According to r²SCAN+rVV10, ordered Si₀.₇₅Ge₀.₂₅O₂ in Pmmm, orthorhombic has a hole mass (harmonic mean over directions) of 1.261 m_e.
At the SevenNet-l3i5 (machine-learned potential) level, titanium orthosilicate in Pnc2, orthorhombic shows a formation energy of -2.75 eV per atom.
At the PBEsol level, Ru₂NiSi₆ in Immm, orthorhombic shows a formation energy of -0.43 eV per atom.
At the Stillinger-Weber (force field) level, a 2D form of WSSe (under an in-plane biaxial strain of -1.2%) shows a lowest optical phonon at the zone centre (negative if imaginary) of 201.7 cm⁻¹.
According to WC, TaVS₅ in I4mm, tetragonal has a density of states within about 0.2 eV of the Fermi level of 0.579 states/eV per atom.
At the PBEsol level, VGa₃ in Pm3̄n, cubic (20 GPa) (remark: not the ground state; doubtful) shows a density of states within about 0.2 eV of the Fermi level of 0.776 states/eV per atom, a spin polarisation near the Fermi level of 57.47 % and a largest spin moment on one atom of 0.353 μB.
At the PET-MAD-S 1.6 (machine-learned potential) level, tetratantalum hafnium pentacarbide in C2/m, monoclinic shows a bulk modulus of 248 GPa.
At the RPBE level, CaF2-type PtGa₂ shows a formation energy of -0.57 eV per atom.